First-principles data

| Crystal | Case | Functional | Remark | Result |
|---|---|---|---|---|
| reaction Si(OH)<sub>3</sub>-OGa(OH)<sub>2</sub>(H<sub>2</sub>O) + HF + H<sub>3</sub>O⁺ (aqueous Si–O cleavage, Ga silicate cluster model) | with 3 extra water molecules treated explicitly, 1 mol L⁻¹ preassembled etchant, via an associative pathway | LC-ωPBE-D3(BJ)/SMD//B3LYP-D4 | this method missed its lab check; the change with temperature is unreliable; the metal has fewer neighbors than in many solids, so may react far more easily than its film; the metal may hold too few waters; forms with a further bridge, which can be much lower, were left out | log10 of the per-bond transition state theory rate in s⁻¹ at 80 °C with 1 M preformed etchant complex 5.1 |
| aqueous Sn-O scission with HF as the etching species (Sn(OH)<sub>2</sub>F-OSn(OH)<sub>3</sub> cluster for SnO<sub>2</sub>) | 3 additional explicit water molecules, 1 M etchant, pathway in which the metal first binds the incoming group | ωB97M-V/C-PCM//B3LYP-D4 | this method missed its lab check; the change with temperature is unreliable; the metal has fewer neighbors than in many solids, so may react far more easily than its film; the metal may hold too few waters; ωB97M-V's barriers on metals are below measured ones; forms with a further bridge, which can be much lower, were left out | log10 of the pseudo-first-order Eyring rate constant per bond in s⁻¹ at 80 °C and 1 mol/L etchant 4.4 |
| the aqueous cleavage of the W-O bond of WO2(OH)-OWO2OH (a cluster model of WO3) by HF2⁻ | 2 further explicit waters, etchant at 1 mol/L, a path on which the metal first binds the new group | ωB97M-V/C-PCM//B3LYP-D4 | this method missed its lab check; the change with temperature is unreliable; rough, as its top isn't a saddle; the metal has fewer neighbors than in many solids, so may react far more easily than its film; the metal may hold too few waters; ωB97M-V's barriers on metals are below measured ones; forms with a further bridge, which can be much lower, were left out | log10 of the pseudo-first-order Eyring rate constant per bond in s⁻¹ at 80 °C and 1 mol/L etchant 7.0 |
| the aqueous cleavage of the In-O bond of In(OH)F(H2O)-OIn(OH)2(H2O) (a cluster model of In2O3) by H3PO4 | 3 further explicit waters, etchant at 1 mol/L, a path on which the metal first binds the new group | ωB97M-V/C-PCM//B3LYP-D4 | this method missed its lab check; the change with temperature is unreliable; the metal has fewer neighbors than in many solids, so may react far more easily than its film; the metal may hold too few waters; ωB97M-V's barriers on metals are below measured ones; forms with a further bridge, which can be much lower, were left out | log10 of the pseudo-first-order Eyring rate constant per bond in s⁻¹ at 80 °C and 1 mol/L etchant 5.3; log10 of the pseudo-first-order Eyring rate constant per bond in s⁻¹ at 160 °C and 1 mol/L etchant 6.5 |
| aqueous Ti-O scission with H<sub>3</sub>PO<sub>4</sub> as the etching species (Ti(OH)<sub>3</sub>-OTi(OH)<sub>3</sub> cluster for TiO<sub>2</sub>) | 1 further explicit water, etchant at 1 M, pathway in which the metal is attacked first by the new group | r2SCAN-D4/SMD//B3LYP-D4 | this method missed its lab check; the change with temperature is unreliable; rough, as its top isn't a saddle; B3LYP-D4 and ωB97M-V disagree, so the saddle may be misplaced; the metal has fewer neighbors than in many solids, so may react far more easily than its film; the metal may hold too few waters; ωB97M-V's barriers on metals are below measured ones; forms with a further bridge, which can be much lower, were left out | log10 of the pseudo-first-order Eyring rate constant per bond in s⁻¹ at 80 °C and 1 mol/L etchant 5.9; log10 of the pseudo-first-order Eyring rate constant per bond in s⁻¹ at 160 °C and 1 mol/L etchant 7.0 |
| the aqueous cleavage of the Mo-N bond of MoO2(OH)-NHMoO2OH (a cluster model of the oxidised surface of a nitride of Mo) by HF with H3O⁺ | 3 further explicit waters, etchant at 1 mol/L, its parts already together, a path on which the metal first binds the new group | PBE0-D3(BJ)/SMD//B3LYP-D4 | this method missed its lab check; the change with temperature is unreliable; the metal has fewer neighbors than in many solids, so may react far more easily than its film; the metal may hold too few waters; ωB97M-V's barriers on metals are below measured ones; forms with a further bridge, which can be much lower, were left out | log10 of the per-bond transition state theory rate in s⁻¹ at 80 °C with 1 M preformed etchant complex 7.2 |
| oxidation of the Si–Ge bond in Si(GeH<sub>3</sub>)<sub>2</sub>(OH)-GeH<sub>3</sub> (a cluster model of SiGe) by aqueous H<sub>2</sub>O<sub>2</sub> in the presence of HF | 3 additional explicit water molecules, 1 M preassociated etchant, stepwise oxidation | ωB97M-V/C-PCM//B3LYP-D4 | this method missed its lab check; the change with temperature is unreliable; a structure keeps a stray imaginary mode; ωB97M-V's barriers for Ge and SiGe are far above those from measured etch rates | log10 of the per-bond transition state theory rate in s⁻¹ at 80 °C with 1 M preformed etchant complex -3.3 |
| aqueous In-P scission with HF as the etching species (In(OH)<sub>2</sub>(H<sub>2</sub>O)-PH<sub>2</sub> cluster for InP) | 4 additional explicit water molecules, 1 M etchant, pathway in which the metal first binds the incoming group | ωB97M-V/C-PCM//B3LYP-D4 | this method missed its lab check; the change with temperature is unreliable; the metal has fewer neighbors than in many solids, so may react far more easily than its film; the metal may hold too few waters; ωB97M-V's barriers on metals are below measured ones | log10 of the pseudo-first-order Eyring rate constant per bond in s⁻¹ at 80 °C and 1 mol/L etchant -1.2 |
| the aqueous cleavage of the Sn-O bond of Sn(OH)3-OZn(OH)(H2O)2 (a cluster model of an oxide of In, Ga, Zn or Sn, such as IGZO or ITO) by H2O2 (keeping its O-O bond) | 3 further explicit waters, etchant at 1 mol/L, a path on which the metal first binds the new group | r2SCAN-D4/SMD//B3LYP-D4 | this method missed its lab check; the change with temperature is unreliable; the metal has fewer neighbors than in many solids, so may react far more easily than its film; the metal may hold too few waters; ωB97M-V's barriers on metals are below measured ones; forms with a further bridge, which can be much lower, were left out | log10 of the pseudo-first-order Eyring rate constant per bond in s⁻¹ at 80 °C and 1 mol/L etchant 5.6 |
| Ge–Si bond cleavage in GeH<sub>2</sub>(SiH<sub>3</sub>)-SiH<sub>3</sub> (a cluster model of SiGe) by HF<sub>2</sub>⁻ in aqueous solution | 1 extra explicit H2O, 1 M etchant, direct path, no adduct | DLPNO-CCSD(T)/CBS//B3LYP-D4 plus ωB97M-V/SMD solvation | this method missed its lab check; the change with temperature is unreliable; with so few waters the barrier may be far off; ωB97M-V's barriers for Ge and SiGe are far above those from measured etch rates | log10 of the pseudo-first-order Eyring rate constant per bond in s⁻¹ at 80 °C and 1 mol/L etchant -13.7 |
| aqueous Sc-N scission with HF as the etching species (Sc(OH)<sub>2</sub>(H<sub>2</sub>O)-NHSc(OH)<sub>2</sub>(H<sub>2</sub>O) cluster for ScN) | 3 additional explicit water molecules, 1 M etchant, pathway in which the metal first binds the incoming group | ωB97M-V/C-PCM//B3LYP-D4 | this method missed its lab check; the change with temperature is unreliable; the metal has fewer neighbors than in many solids, so may react far more easily than its film; the metal may hold too few waters; ωB97M-V's barriers on metals are below measured ones; forms with a further bridge, which can be much lower, were left out | log10 of the pseudo-first-order Eyring rate constant per bond in s⁻¹ at 80 °C and 1 mol/L etchant 3.0 |
| the aqueous cleavage of the Si-Ge bond of SiH3-GeH3 (a cluster model of SiGe) by acid hydrolysis with H3O⁺ | 3 further explicit waters, etchant at 1 mol/L, direct path with no adduct | DLPNO-CCSD(T)/CBS//B3LYP-D4 plus ωB97M-V/SMD solvation | this method missed its lab check; the change with temperature is unreliable; probably too high, as the hydronium must stay beside the bond; ωB97M-V's barriers for Ge and SiGe are far above those from measured etch rates | log10 of the pseudo-first-order Eyring rate constant per bond in s⁻¹ at 80 °C and 1 mol/L etchant -14.0; log10 of the pseudo-first-order Eyring rate constant per bond in s⁻¹ at 160 °C and 1 mol/L etchant -10.7 |
| aqueous cleavage of the Si-N bond of Si(SiH3)3-NHSiH3 (a cluster model of silicon-rich nitride) by HF with H3O⁺ | with 3 extra water molecules treated explicitly, 1 mol L⁻¹ preassembled etchant, via an associative pathway | r2SCAN-D4/SMD//B3LYP-D4 | this method missed its lab check; the change with temperature is unreliable; ωB97M-V's Si-N barriers are far below those from measured etch rates | log10 of the per-bond transition state theory rate in s⁻¹ at 80 °C with 1 M preformed etchant complex 7.7 |
| Ge–O bond cleavage in Ge(OH)-OGeOH (a cluster model of GeO) by HF<sub>2</sub>⁻ in aqueous solution | associative attack at 1 molar etchant, with 3 more water molecules included explicitly | r2SCAN-D4/SMD//B3LYP-D4 | this method missed its lab check; the change with temperature is unreliable | log10 of the pseudo-first-order Eyring rate constant per bond in s⁻¹ at 80 °C and 1 mol/L etchant 4.0 |
| scission of the Si-N bond of Si(NH<sub>2</sub>)<sub>3</sub>-NH<sub>2</sub> (a Si3N4 model cluster) by OH⁻ in aqueous solution | no extra explicit H2O, [etchant] = 1 M, associative mechanism | PBE0-D3(BJ)/SMD//B3LYP-D4 | this method missed its lab check; the change with temperature is unreliable; with so few waters the barrier may be far off; ωB97M-V's Si-N barriers are far below those from measured etch rates | log10 of the pseudo-first-order Eyring rate constant per bond in s⁻¹ at 80 °C and 1 mol/L etchant 0.2 |
| aqueous oxidation of the Ge-Ge bond of GeH3-GeH3 (a cluster model of germanium) by peracetic acid with HF | 3 extra waters included explicitly, relative to the preassociated etchant at 1 M, single-step oxidation path | LC-ωPBE-D3(BJ)/SMD//B3LYP-D4 | this method missed its lab check; the change with temperature is unreliable; B3LYP-D4 and ωB97M-V disagree, so the saddle may be misplaced; ωB97M-V's barriers for Ge and SiGe are far above those from measured etch rates | log10 of the per-bond transition state theory rate in s⁻¹ at 80 °C with 1 M preformed etchant complex -15.5 |
| the aqueous oxidation of the Si-C bond of Si(OH)2F-CH3 (a cluster model of a low-k organosilicate) by H2O2 with F⁻ | 3 further explicit waters, etchant at 1 mol/L, its parts already together, multistep oxidation | r2SCAN-D4/SMD//B3LYP-D4 | this method missed its lab check; the change with temperature is unreliable | log10 of the per-bond transition state theory rate in s⁻¹ at 80 °C with 1 M preformed etchant complex -1.7 |
| the aqueous cleavage of the Si-O bond of Si(CH3)2(OH)-OSiH3 (a cluster model of a low-k organosilicate) by HF with H3O⁺ | 3 further explicit waters, etchant at 1 mol/L, its parts already together, direct path with no adduct | ωB97M-V/C-PCM//B3LYP-D4 | this method missed its lab check; the change with temperature is unreliable | log10 of the per-bond transition state theory rate in s⁻¹ at 80 °C with 1 M preformed etchant complex -0.4 |
| the aqueous cleavage of the Si-C bond of SiF3-CH2Cl (a cluster model of a low-k film, as made or after a plasma) by F⁻ | 3 further explicit waters, etchant at 1 mol/L, associative path | DLPNO-CCSD(T)/CBS//B3LYP-D4 plus ωB97M-V/SMD solvation | this method missed its lab check; the change with temperature is unreliable | log10 of the pseudo-first-order Eyring rate constant per bond in s⁻¹ at 80 °C and 1 mol/L etchant -5.6 |
| the aqueous cleavage of the Sc-O bond of Sc(OH)2(H2O)-OSi(OH)3 (a cluster model of a silicate of Sc) by H2O2 (keeping its O-O bond) | 3 further explicit waters, etchant at 1 mol/L, a path on which the metal first binds the new group | ωB97M-V/C-PCM//B3LYP-D4 | this method missed its lab check; the change with temperature is unreliable; the metal has fewer neighbors than in many solids, so may react far more easily than its film; the metal may hold too few waters; ωB97M-V's barriers on metals are below measured ones; forms with a further bridge, which can be much lower, were left out | log10 of the pseudo-first-order Eyring rate constant per bond in s⁻¹ at 80 °C and 1 mol/L etchant 6.2 |
| the aqueous oxidation of the Si-H bond of Si(OSiH3)2(SiH3)-H (a cluster model of silicon's native oxide) by peracetic acid with HF | 3 further explicit waters, etchant at 1 mol/L, its parts already together, multistep oxidation | LC-ωPBE-D3(BJ)/SMD//B3LYP-D4 | this method missed its lab check; the change with temperature is unreliable | log10 of the per-bond transition state theory rate in s⁻¹ at 80 °C with 1 M preformed etchant complex -6.2 |
| H<sub>3</sub>O⁺-assisted hydrolysis of In(OH)<sub>2</sub>(H<sub>2</sub>O)–AsH<sub>2</sub> (a cluster mimicking InAs) at the In–As bond in water | +1 explicit H2O, [etchant] = 1 M, hydrolytic route | r2SCAN-D4/SMD//B3LYP-D4 | this method missed its lab check; the change with temperature is unreliable; the metal has fewer neighbors than in many solids, so may react far more easily than its film; the metal may hold too few waters; with so few waters the barrier may be far off; ωB97M-V's barriers on metals are below measured ones | log10 of the pseudo-first-order Eyring rate constant per bond in s⁻¹ at 80 °C and 1 mol/L etchant -2.4; log10 of the pseudo-first-order Eyring rate constant per bond in s⁻¹ at 160 °C and 1 mol/L etchant -0.2 |
| aqueous reaction Ti(OSiH<sub>3</sub>)<sub>2</sub>(OH)-OSiH<sub>3</sub> + H<sub>3</sub>PO<sub>4</sub> (Ti–O cleavage, Ti silicate cluster model) | 3 additional explicit water molecules, 1 M etchant, pathway in which the metal first binds the incoming group | PBE0-D3(BJ)/SMD//B3LYP-D4 | this method missed its lab check; the change with temperature is unreliable; rough, as its top isn't a saddle; the metal has fewer neighbors than in many solids, so may react far more easily than its film; the metal may hold too few waters; ωB97M-V's barriers on metals are below measured ones; forms with a further bridge, which can be much lower, were left out | log10 of the pseudo-first-order Eyring rate constant per bond in s⁻¹ at 80 °C and 1 mol/L etchant 7.3; log10 of the pseudo-first-order Eyring rate constant per bond in s⁻¹ at 160 °C and 1 mol/L etchant 6.1 |
| the aqueous cleavage of the Si-Ge bond of Si(OH)3-Ge(SiH3)3 (a cluster model of SiGe) by HF | 3 further explicit waters, etchant at 1 mol/L, associative path | r2SCAN-D4/SMD//B3LYP-D4 | this method missed its lab check; the change with temperature is unreliable; ωB97M-V's barriers for Ge and SiGe are far above those from measured etch rates | log10 of the pseudo-first-order Eyring rate constant per bond in s⁻¹ at 80 °C and 1 mol/L etchant 3.7 |